Simulation summary

Within GGA-PBEsol, the Σ35 (513)[11-2] symmetric tilt grain boundary in L12 Al3Sc (remark: not checked against measurements) is found to have a work of separation of the interface of 2.44 J m-2.
Within r2SCAN+rVV10//rev-vdW-DF2, the IrH(PF<sub>3</sub>)<sub>4</sub>* → Ir(PF<sub>3</sub>)<sub>4</sub>* + H* step on the Si-terminated IrSi(011) slab (axes b < a < c) (remark: the same calculation in rev-vdW-DF2 missed its lab check; the barrier may be too low, as DFT didn't follow the whole path) is found to have an activation energy from the adsorbed reactant of 0.21 eV and a transition-state energy referenced to the vapor-phase reactant of -1.04 eV.